DFT results

RuMo2IrSi8 (Cmmm) by GGA-PBEsol -> V/N 15.0 Å³/atom
Ta2V3Si (P63/mmc) by GGA-PBE -> V/N 14.8 Å³/atom
ordered GeTe0.5S0.5 (No. 123) by MS2 -> V/N 22.9 Å³/atom
ordered Hf0.5Ti0.5GeO4 (No. 71) by r²SCAN -> V/N 10.4 Å³/atom
ZrBr4 (No. 13) by rev-vdW-DF2 -> V/N 32.4 Å³/atom
Sn2Pb6Se5TeS2 (Pm) by GGA-PBEsol -> V/N 28.0 Å³/atom
Cs2ScAsSe (P-6m2) by GGA-PBEsol -> V/N 38.9 Å³/atom
ordered In0.5Al0.5N (No. 156) by SevenNet-l3i5+D3(BJ) (machine-learned potential) -> V/N 13.0 Å³/atom